Task: estimate the HSE06 ΔSCF on r²SCAN+rVV10 geometries result for a surface Si atom (bonded to 3 Si, and to Hf of the adsorbate; 0.1 Å above the adsorbate-free surface's top heavy atom) beside the adsorbed product of the step Si-H* + HfCl4 → Si-HfCl3* + HCl on Si(110), with one H on each top Si atom (coverage 0.80 per nm²) (remark: its lab check passed, but had no case like this; the product may have lower forms).
Answer: Si 2p3/2 core-electron binding energy (CEBE) from the adsorbate-free substrate's vacuum level on a scale anchored to one measured line 103.77 eV and ΔBE(Si 2p3/2) vs. the substrate peak -0.18 eV

Q: What does HSE06 ΔSCF on r²SCAN+rVV10 geometries give for a Si atom (in C2H8NSi; bonded to 2 H and N, and to O of the surface) of the adsorbed product of the step O-SiH(NMe2)2* → O-SiH2(NMe2)* + MeN=CH2 (earlier: SiH(NMe2)3 binds at O-H and loses NMe2 as HNMe2) on α-cristobalite SiO2(101) with 4.9 single silanols per nm² (coverage 0.61 per nm²) (remark: its lab check passed, but had no case like this; the product may have lower forms)?
A: The Si 2p3/2 core-electron binding energy (CEBE) from the adsorbate-free substrate's vacuum level on a scale anchored to one measured line is 107.59 eV and the ΔBE(Si 2p3/2) vs. the substrate peak is -1.10 eV.